Li3ReO4 (space group I-42m); DFT (PBEsol); lowest optical phonon at the zone centre (negative if imaginary) 164.5 cm⁻¹
monoclinic Bi2ZnF8 (space group No. 12); HSE06 hybrid DFT; lowest optical phonon at the zone centre (negative if imaginary) 83.46 cm⁻¹
rhombohedral SrLi2Na2P2 (space group No. 166); r2SCAN meta-GGA; lowest optical phonon at the zone centre (negative if imaginary) 104.3 cm⁻¹; mean electronic relative permittivity 6.383; long-wavelength refractive index (mean over directions) 2.527
ZnSe, under uniaxial strain of -1.5% in the [001] direction; DFT (PBEsol); lowest optical phonon at the zone centre (negative if imaginary) 209.1 cm⁻¹
trigonal ZrHf2Se2Te4 (space group No. 156); r2SCAN+D3(BJ); lowest optical phonon at the zone centre (negative if imaginary) 16.92 cm⁻¹
orthorhombic RuTi2Si2 (space group No. 71), -0.8% (001) biaxial strain; PET-OMat-S (machine-learned potential); lowest optical phonon at the zone centre (negative if imaginary) 143.2 cm⁻¹
rhombohedral Sr4OSe3 (space group No. 166); DFT (PBEsol); lowest optical phonon at the zone centre (negative if imaginary) 57.41 cm⁻¹; long-wavelength refractive index (mean over directions) 2.300; birefringence (extraordinary less ordinary index) -0.001
tetragonal NbGdO4 (space group No. 141), same cell size and shape as GdVO4; DFT (PBEsol); lowest optical phonon at the zone centre (negative if imaginary) -93.55 cm⁻¹
rhombohedral Zn5Cd2BeTe8 (space group No. 160); DFT (PBEsol); lowest optical phonon at the zone centre (negative if imaginary) 18.48 cm⁻¹
monoclinic TlCoSi (space group No. 11); MACE-MPA-0 (machine-learned potential); lowest optical phonon at the zone centre (negative if imaginary) 26.46 cm⁻¹
RbMgSb (space group P4/nmm), at 1.5 GPa; DFT-LDA; lowest optical phonon at the zone centre (negative if imaginary) 65.99 cm⁻¹
VSe2 (space group R3m); DFT-LDA; lowest optical phonon at the zone centre (negative if imaginary) 132.7 cm⁻¹
monoclinic V3Ba2O9 (space group No. 4), under uniaxial strain of +2.25% in the [001] direction; PET-OMat-S (machine-learned potential); lowest optical phonon at the zone centre (negative if imaginary) 52.07 cm⁻¹
tetragonal zircon VBiO4; DFT (PBEsol); lowest optical phonon at the zone centre (negative if imaginary) 70.17 cm⁻¹
Hg5S4Te (space group I-4); PET-OMat-S+D3(BJ) (machine-learned potential); lowest optical phonon at the zone centre (negative if imaginary) 20.09 cm⁻¹
trigonal In2Ag2MgSr (space group No. 164), sheared by +4.5% between the [1-100] and [0001] axes; DFT (PBEsol); lowest optical phonon at the zone centre (negative if imaginary) 50.51 cm⁻¹
GaInNAs (space group Pmn21); PET-OMat-S (machine-learned potential); lowest optical phonon at the zone centre (negative if imaginary) 71.30 cm⁻¹
BeZn2CdTe4 (space group P-42m); MACE-MPA-0 (machine-learned potential); lowest optical phonon at the zone centre (negative if imaginary) 42.77 cm⁻¹
tetragonal Al2PtRu3Ti2 (space group No. 119); PET-MAD-S 1.6 (machine-learned potential); lowest optical phonon at the zone centre (negative if imaginary) 126.6 cm⁻¹
rhombohedral PbCdF6 (space group No. 148); DFT (PBEsol); lowest optical phonon at the zone centre (negative if imaginary) -55.55 cm⁻¹; mean electronic relative permittivity 3.641; long-wavelength refractive index (mean over directions) 1.908
trigonal TiCrSiC3 (space group No. 156), same cell size and shape as WTiSiC3; MACE-MPA-0 (machine-learned potential); lowest optical phonon at the zone centre (negative if imaginary) 96.30 cm⁻¹
orthorhombic CuRu3Ti4 (space group No. 47), same cell size and shape as Ti4Co3Cu; PET-OMat-S (machine-learned potential); lowest optical phonon at the zone centre (negative if imaginary) 74.28 cm⁻¹
monoclinic NbTaSn2O7 (space group No. 8), +3% uniaxial deformation along [001], cell otherwise fixed; DFT (PBEsol); lowest optical phonon at the zone centre (negative if imaginary) 50.23 cm⁻¹; mean electronic relative permittivity 6.300; long-wavelength refractive index (mean over directions) 2.510
orthorhombic CuSr2O3 (space group No. 71), -2% (010) biaxial strain; r2SCAN meta-GGA; lowest optical phonon at the zone centre (negative if imaginary) 123.8 cm⁻¹